When ScNbO4 (scandium niobate) in Cmc21 (+2.4% biaxial strain parallel to (001), zero out-of-plane strain) is calculated with r2SCAN meta-GGA, the lowest ω_opt(Γ) (< 0 if imaginary) is 38.31 cm^-1.
We ran DFT (PBEsol) on Ca6SnO8 in Fm-3m (external pressure of 3 GPa) and found that its lowest ω_opt(Γ) (< 0 if imaginary) is 130.2 cm^-1, its mean phonon thermal conductivity κ_ph at a temperature of 300 K is 9.834 W/(m K) and its direction-averaged lattice contribution to the thermal conductivity at 300 K with every element isotopically pure is 9.981 W/(m K).
When TaPt8 in I4/mmm is calculated with EAM (force field), the lowest ω_opt(Γ) (< 0 if imaginary) is 76.52 cm^-1.
We ran vdW-DF-cx on HfTiMnAu in P4mm and found that its lowest ω_opt(Γ) (< 0 if imaginary) is 79.63 cm^-1.